Simulation summary

With r2SCAN, we obtain for tetragonal SnP a volume of 22.4 Å3/atom.

Calculations on tetragonal Cd1 Ge1 Rh2 (0 0 1) (P4/mmm, No. 123) with r2SCAN yield a work function of 3.79 eV.

With learned potential, on a structure that it relaxed and DFT didn't, we obtain for monoclinic P2 Ru2 W1 Zr1 (1 0 1) (P2_1/m, No. 11) a N adsorption energy from a machine-learned potential (geometry optimized with that potential, not DFT) of -0.46 eV.

Calculations on tetragonal Au4 Ca2 Y3 (0 0 1) (I4/mmm, No. 139) with r²SCAN+rVV10 yield a specific surface energy of 0.53 J m-2.